Computed values

According to HSE06, an O–O defect pair (O_i–O_i) in baddeleyite-type HfO2 (charge -1, spin 1/2, about C1 symmetry, nucleus: O with 3 Hf at 2.03 to 2.11 Å and 1 O at 2.27 Å, 2.27 Å from the atom with the most spin) (remark: this charge is never the stable one) has a smallest-magnitude principal value of the ¹⁷O hyperfine tensor of 1.54 MHz, an intermediate-magnitude principal value of the ¹⁷O hyperfine tensor of 1.89 MHz, a ¹⁷O principal hyperfine coupling constant (largest in magnitude) of -11.4 MHz and a core spin-polarisation contribution to A_iso(¹⁷O) of 3.44 MHz.
According to HSE06, Mg incorporated on the Si sublattice (MgSi) in α-quartz SiO2 (charge -1, spin 1/2, about C1 symmetry, nucleus: O with 2 Si at 1.61 to 1.62 Å, 2.58 Å from the atom with the most spin) (remark: HSE06, which gave the structure, may spread the hole too far) has a smallest-magnitude principal value of the ¹⁷O hyperfine tensor of 7.55 MHz, an intermediate-magnitude principal value of the ¹⁷O hyperfine tensor of 7.60 MHz, a ¹⁷O principal hyperfine coupling constant (largest in magnitude) of -21.3 MHz and a core spin-polarisation contribution to A_iso(¹⁷O) of 7.85 MHz.
According to HSE06, C incorporated on the Al sublattice (CAl) in α-Al2O3 (space group R-3c) (charge 0, spin 1/2, about C3 symmetry, nucleus: O with 4 Al at 1.85 to 2.00 Å, 3.86 Å from the atom with the most spin, mean of 3 alike) has a smallest-magnitude principal value of the ¹⁷O hyperfine tensor of -5.85 MHz, an intermediate-magnitude principal value of the ¹⁷O hyperfine tensor of -5.88 MHz, a ¹⁷O principal hyperfine coupling constant (largest in magnitude) of -8.17 MHz and a core spin-polarisation contribution to A_iso(¹⁷O) of 0.40 MHz.